r2SCAN with HSE06 band edges gives the interface between ScSi and ZnSe(001) (remark: this method failed a lab check: a barrier's change between two contacts on one III–V crystal; this method failed a lab check: a barrier's change between two nitrides or other such compounds on Si or Ge) a ΦBn of 0.70 eV and a ΦBp of 1.59 eV.
r2SCAN+rVV10 with dielectric-dependent hybrid r2SCAN band edges gives a film of AlGaAs₂(100) [P-4m2] [zincblende (110)] on Ga₂AsP(100) [P-4m2] [zincblende (110)] (remark: not checked against measurements) a valence band step from the substrate to the film of -0.06 eV and a conduction band step from the substrate to the film of -0.05 eV.
r2SCAN+rVV10 with HSE06 band edges gives TiRu(111) [Pm-3m]/LaSeF(0001) [P6₃/mmc] (remark: this method failed a lab check: a barrier's change between two metals on one substrate) a ΦBn of 0.16 eV and a ΦBp of 2.28 eV.
r²SCAN predicts that the interface between Ti₅Si₃ and 6H-SiC(000-1) has an interfacial energy σ of 2.38 J/m2.
dielectric-dependent PBE0 gives La₀.₉Si₀.₁O₁.₅₅ in contact with GaAs (remark: a learned potential made the glass; this method failed its lab check) a theoretical Eg of the dielectric of 5.441 eV.
r2SCAN+rVV10 with HSE06 band edges gives P-3m1 NiTe2(0001) on R-3m KLaS2(0001) (remark: this method failed a lab check: a barrier's change between two metals on one substrate) a ΦBn of 3.10 eV and a ΦBp of 0.35 eV.
r2SCAN+rVV10 with HSE06 band edges predicts that ErSb(100) [Fm-3m]/Ba₄Ta₂O₉(0001) [P6₃/m] (remark: this method failed a lab check: a barrier's change between two metals on one substrate; 4f levels left out) has a ΦBn of 4.74 eV and a ΦBp of 0.86 eV.
r2SCAN with HSE06 band edges predicts that the interface between Mg₂La and 4H-SiC(000-1) (remark: this method failed its lab check) has a ΦBn of 2.51 eV and a ΦBp of 0.63 eV.
r2SCAN+rVV10 gives the LaMg₃(111) [Fm-3m]/TaSi₂(10-11) [P6₄22] interface a work of separation of 2.71 J/m2, a shortest interatomic distance across the interface of 2.58 angstrom and a work function of the film minus that of the substrate of -1.60 eV.
r2SCAN+rVV10 predicts that the VH₂(111) [Fm-3m]/YScO₃(100) [Pnma] interface (remark: this method failed a lab check: work of separation) has a work of separation of 1.06 J/m2.
r2SCAN+rVV10 gives the Co(110) [Fm-3m]/HfS₃(001) [P2₁/m] interface (remark: this method failed a lab check: work of separation) a work of separation of 1.84 J/m2.
r²SCAN predicts that W on HfSiO₄ (remark: a learned potential made the glass) has a work function Φ of the detached electrode of 4.211 eV and a work of separation with slabs frozen at the interface geometry of 1.944 J/m2.
r2SCAN+rVV10 with HSE06 band edges gives CuAl(001) [C2/m]/SrF₂(111) [Fm-3m] (remark: this method failed a lab check: a barrier's change between two metals on one substrate) a ΦBn of 1.74 eV and a ΦBp of 7.33 eV.
r2SCAN+rVV10 with dielectric-dependent hybrid r2SCAN band edges predicts that a film of Ge(110) [Fd-3m] on CuGaSe₂(110) [I-42d] has a valence band step from the substrate to the film of 0.83 eV. When the interface of Ge with CuGaSe2 is measured, the valence band offset is 0.62 eV (Ge's edge is the higher, amorphous Ge on fractured CuGaSe2, photoemission).
r²SCAN gives the interface between TaB₂ and GaN(0001) an interfacial energy σ of 0.01 J/m2.
r2SCAN+rVV10 predicts that a film of Mo(110) on β-gallia-structured Ga₂O₃(100) (remark: this method failed a lab check: a work of adhesion's change between two substrates) has a work of separation of 1.73 J/m2, a work of adhesion Wad (at most 2γ_metal) of 1.73 J/m2 and a wetting angle θ of 119 °.
r2SCAN+rVV10 predicts that the Ga(010)/single-layer antimonene contact (remark: the sheet didn't stay whole) has an unrelaxed interfacial cleavage energy of 1.127 J/m2, a vertical separation dz at the interface of 2.463 angstrom, a contact work function of 4.805 eV and a ΔE_vac on adding the sheet of -0.543 eV.
r²SCAN gives Tl dissolved in Ru at 450 K an intergranular segregation free energy of -0.992 eV, a segregation energy at the most favorable site of -1.318 eV and a solute misfit volume of 7.403 Å^3.
HSE06+SOC gives In0.25Al0.4375Ga0.3125Sb/In0.375Al0.625As0.125Sb0.875 on GaSb(001) a conduction band step from the first layer to the second layer of 0.041 eV, a valence band step from the second layer to the first layer of 0.142 eV, a theoretical band gap Eg of the first layer of 1.046 eV and a theoretical band gap Eg of the second layer of 1.230 eV.
r2SCAN+rVV10 gives a film of Sb(0001) on HfGeO₄(001) (remark: this method failed a lab check: a work of adhesion's change between two substrates) a work of separation of 0.33 J/m2, a work of adhesion Wad (at most 2γ_metal) of 0.33 J/m2 and a wetting angle θ of 84 °.
r2SCAN+rVV10 gives the TaC(100) [Fm-3m]/SrTe(100) [Fm-3m] interface a shortest interatomic distance across the interface of 2.87 angstrom and an interface dipole (ID) of 0.47 eV.
r2SCAN+rVV10 predicts that Imm2 Cu2SnTe3(010) on P42/mnm MnO2(110) (remark: this method failed a lab check: work of separation) has a work of separation of 1.16 J/m2.
r2SCAN+rVV10 predicts that the LaMg(100) [Pm-3m]/BN(0001) [P6₃/mmc] interface (remark: this method failed a lab check: work of separation) has a work of separation of 0.49 J/m2.
r²SCAN predicts that Si→Sb substitution at the TiSi(010)/Si(110) junction interface (incorporated dose: 1.59x10^14 at/cm2) (remark: an idealized interface; this method failed its lab check) has an n-type Schottky barrier height of 0.28 eV and a φB,p of 0.50 eV.
r²SCAN gives La₀.₆Tm₀.₄O₁.₅ in contact with 4H-SiC (remark: a learned potential made the glass) a volumetric mass density of the gate dielectric of 7.094 g/cm³ and an ε_inf (insulator) of 4.054.
r2SCAN+rVV10 predicts that the Ni₂Si(001) [Pnma]/TiAl(101) [P4/mmm] interface has a work of separation of 3.98 J/m2, a shortest interatomic distance across the interface of 2.19 angstrom and a work function of the film minus that of the substrate of 0.32 eV.
r²SCAN predicts that Mg₀.₉Er₀.₁O₁.₀₅ in contact with Si (remark: a learned potential made the glass; this method failed its lab check) has a volumetric mass density of the gate dielectric of 3.809 g/cm³ and an ε_inf (insulator) of 3.050.
r2SCAN with HSE06 band edges gives the interface between Ba and InAs(001) (remark: this method failed a lab check: a barrier's change between two contacts on one III–V crystal; this method failed a lab check: a barrier's change between two nitrides or other such compounds on Si or Ge) a ΦBn of -0.68 eV and a ΦBp of 0.93 eV.
r2SCAN with HSE06 band edges gives the interface between HfH₂ and 6H-SiC(000-1) (remark: this method failed its lab check) a ΦBn of 1.46 eV and a ΦBp of 1.45 eV.
r²SCAN gives Al₀.₅In₀.₅O₁.₂₉N₀.₁₄ in contact with GaN (remark: a learned potential made the glass) a volumetric mass density of the gate dielectric of 4.964 g/cm³.
r²SCAN gives Ti in place of Ni at the interface of NiSi(010) on Si(001) (1.69×10¹⁴ per cm²) (remark: another sort of site lies lower; an idealized interface; this method failed its lab check) an energy of an interstitial in bulk Si relative to the main interface site of 2.19 eV, an energy at the Ni site in the second atomic layer of NiSi relative to the main interface site of 0.00 eV, an energy difference (Si site in the 3rd atomic plane of NiSi minus main interface site) of -0.08 eV, an energy difference (Ni site in the 3rd atomic plane of NiSi minus main interface site) of 0.89 eV, a ΔE (substituting for Ni in bulk NiSi, relative to the main interface site) of 1.03 eV and a ΔE (substituting for Si in bulk NiSi, relative to the main interface site) of 0.62 eV.
r²SCAN gives the interface between CuS₂ and Si(111) an interfacial energy σ of -0.41 J/m2.